Calculated properties

Within PBEsol, lithium manganese silicate (space group Fmm2) is found to have a theoretical widest gap in the density of states around E_F of 1.829 eV and a theoretical HOMO-LUMO gap of 1.829 eV.

Within LDA, a two-dimensional structure of SnGeSe4 (space group P2/m) (2-layer slab) (remark: doubtful) is found to have a density of states N(E) averaged over approximately E_F ± 0.2 eV of 0.129 states/eV per atom.

Within PET-MAD-S 1.6 (machine-learned potential), TiW5 (space group Cmmm) is found to have a formation enthalpy of -0.08 eV/atom.

Re4TiZr (space group P63mc) was studied in PET-OMat-S (machine-learned potential), where its bulk modulus K equals 252 GPa.

Within PBE, a two-dimensional structure of Hf3GeSe6S2 (remark: doubtful: the cell and its end members may not have kept one structure) is found to have a ΔE_mix vs. isostructural 2D Ge2Se3S and 2D Hf2Se3S of 32.87 meV/atom.

Within PBEsol, Ge substituting for Si (next to 3 Hf, 4 Pt and 3 Si) in HfPtSi2 (space group Pmn21) (1 in 16) is found to have a substitution energy E_sub of 0.52 eV.

A neutral missing O atom (next to 2 Ir and 1 W) in WIrO5 (space group Amm2) (vs. pure elements, 28 atoms/cell) was studied in r2SCAN+rVV10 (remark: doubtful: it includes the strain energy of another functional's geometry), where its E_form equals 2.78 eV.

Ga substituting for Si (site 4 of 7) in SnSi7C4Ge4 (space group P3m1) (14.3% Ga) was studied in AM05, where its density of states N(E) averaged over approximately E_F ± 0.4 eV equals 0.137 states/eV per atom.

Within PBEsol, the (001) surface of orthorhombic PtSi (space group Pnma) (11.9 Å film) is found to have a surface energy σ of 1.72 J/m2.

A neutral missing Mo atom (site 2 of 2) in delta-molybdenum mononitride (space group P63mc) (supercell of 32 atoms) was studied in revPBE, where its density of states N(E) averaged over approximately E_F ± 0.4 eV equals 0.448 states/eV per atom.

Within r2SCAN, calcium disilicide (space group Fddd) is found to have a unit-cell parameter a of 6.043 Å, a b of 6.057 Å, a c of 13.49 Å, a density of 2.590 g/cm^3, a mean nearest-neighbour distance of 2.558 Å and a mean nearest-neighbour (NN) distance of calcium for a coordination number of 12 of 3.186 Å. Measurements on CaSi2 (C12, R-3m) find a density of 2.5 g/cm³.

Within LDA, Sn2AuLi(10-10) (space group P-3m1) (7.4 Å thick) is found to have a theoretical energy band gap of 0.00 eV.

Na6O2BrI (space group P4/mmm) was studied in PBE0@PBE, where its theoretical energy band gap equals 4.10 eV.

Within PBE, SiGe3O8 (space group C2) is found to have a formation enthalpy of -1.91 eV/atom.

Within r2SCAN+rVV10, Cu on the Pt site (site 3 of 4) in Pt4GeSi3 (space group Pm) (1 of 16 replaced) is found to have a density of states N(E) averaged over approximately E_F ± 0.4 eV of 0.246 states/eV per atom.

Within PBEsol, NbTaN2 (space group P-6m2) is found to have a unit-cell parameter a of 2.951 Å, a c of 5.534 Å, a density of 12.01 g/cm^3, a mean nearest-neighbour distance of 2.192 Å and a shortest interatomic distance of 2.190 Å.